Computed values

When an O atom (neighbours Zn at 1.89 Å (which has 4 O), Zn at 1.94 Å (4 O), Zn at 2.08 Å (5 O), In at 2.11 Å (6 O)) in melt-quenched amorphous InGaZnO<sub>4</sub> (quench rate 270 K/ps) (defect-free, melt-quenched sample 7, broadened by 1 eV, energy scale aligned to the experimental peak of ZnO) is calculated with r²SCAN with half a core hole (remark: not checked against measurements; a learned potential made the glass), the σ<sub>peak</sub> (O K-edge absorption, 1st of 4 peaks) is 0.85 Mb, the O K-edge XAS intensity at the top of peak 2 of 4 (as a cross section) is 0.86 Mb, the σ<sub>peak</sub> (O K-edge XAS, peak 3 of 4) is 1.12 Mb and the peak absorption cross section σ<sub>peak</sub> at the oxygen K edge (4th peak out of 4) is 0.58 Mb.
We ran r²SCAN on HSE06 geometries on the V<sub>Mg</sub>–Li<sub>Mg</sub> complex in B1 MgO (charge -1, spin 1, about C2v symmetry, nucleus: Mg with 6 O at 2.03 to 2.15 Å, 2.1 Å from the atom with the most spin, mean of 2 alike) (remark: the isotropic part lacks core polarization) and found that its ²⁵Mg Fermi contact term a<sub>iso</sub> is 1.20 MHz and its b(²⁵Mg) = (A∥ − a)/2 is -0.10 MHz.